Simulation summary

[r2SCAN meta-GGA] Al2O7SiSr2 in P21 (remark: signs depend on the cell's orientation): piezoelectric matrix element d14 (strain-charge form) = -0.5 pC/N, piezoelectric matrix element d16 (strain-charge form) = 0.0 pC/N, piezoelectric matrix element d21 (strain-charge form) = 0.2 pC/N, piezoelectric matrix element d22 (strain-charge form) = 0.3 pC/N, piezoelectric matrix element d23 (strain-charge form) = -0.1 pC/N, piezoelectric matrix element d25 (strain-charge form) = 4.2 pC/N
[r2SCAN meta-GGA] half-Heusler HoPtSb (remark: signs depend on the cell's orientation): piezoelectric matrix element d14 (strain-charge form) = 6.1 pC/N
[r2SCAN+rVV10 and r2SCAN] ordered AgAlTe1.5S0.5 in C2 (remark: signs depend on the cell's orientation): piezoelectric matrix element d34 (strain-charge form) = 6.1 pC/N, piezoelectric matrix element d36 (strain-charge form) = 4.0 pC/N
[r2SCAN meta-GGA] NdTa7O19 in P-6c2 (remark: signs depend on the cell's orientation): piezoelectric matrix element d22 (strain-charge form) = 2.6 pC/N
[r2SCAN+U and PBEsol+U] GaNi2S3 in Cc (remark: signs depend on the cell's orientation): piezoelectric matrix element d11 (strain-charge form) = -7.1 pC/N, piezoelectric matrix element d12 (strain-charge form) = 2.8 pC/N, piezoelectric matrix element d13 (strain-charge form) = 5.2 pC/N, piezoelectric matrix element d15 (strain-charge form) = 7.9 pC/N, piezoelectric matrix element d24 (strain-charge form) = 0.3 pC/N, piezoelectric matrix element d26 (strain-charge form) = 11.3 pC/N
[r2SCAN and HSE06] ordered Sr0.5Ca0.5CuF4 in I-4 (remark: signs depend on the cell's orientation): piezoelectric matrix element d14 (strain-charge form) = 0.3 pC/N, piezoelectric matrix element d15 (strain-charge form) = 0.1 pC/N, piezoelectric matrix element d31 (strain-charge form) = 5.8 pC/N, piezoelectric matrix element d36 (strain-charge form) = -6.1 pC/N
[r2SCAN and PBEsol+U] stannite-type Cu2FeGeS4 (remark: signs depend on the cell's orientation): piezoelectric matrix element d14 (strain-charge form) = 1.0 pC/N, piezoelectric matrix element d36 (strain-charge form) = -1.3 pC/N
[r2SCAN meta-GGA] Ag2CdSiSe2S2 in C2 (remark: signs depend on the cell's orientation): piezoelectric matrix element d34 (strain-charge form) = -9.1 pC/N, piezoelectric matrix element d36 (strain-charge form) = -11.5 pC/N